Simulation summary

Compound & Symmetry & Functional & Energy of formation [eV/atom] & observed \\
\hline
3R-gallium selenide & - & r²SCAN+D3(BJ) & -0.7 & GaSe (phase not stated): formation enthalpy = -38 kcal/mol (298 K) \\
BaSrPt$_{10}$ & P6/mmm, #191 & MACE-MPA-0 (machine-learned potential) & -0.5 & - \\